niobium(IV) carbide (NbC) [No. 225], N trapped at a vacancy of Nb / RPBE on rescaled r2SCAN geometries (remark: not checked against measurements) / log10 of the vacancies per host atom needed to trap half of the N (100 °C) -51.2 / log10 of the vacancies per host atom needed to trap half of the N (400 °C) -28.5 / log10 of the vacancies per host atom needed to trap half of the N (800 °C) -18.0